formula  system  method  remark  ΔE_f at -2% biaxial strain in the (001) plane, lowest-energy defect orientation, q = -1, E_F = E_VBM [meV]  ΔE_f at +2% biaxial strain in the (001) plane, lowest-energy defect orientation, q = -1, E_F = E_VBM [meV]
c-elemental silicon  N_i–C_Si pair, lowest-energy configuration for each charge state  hybrid DFT (HSE06)  a charge isn't stable at this strain  -380  28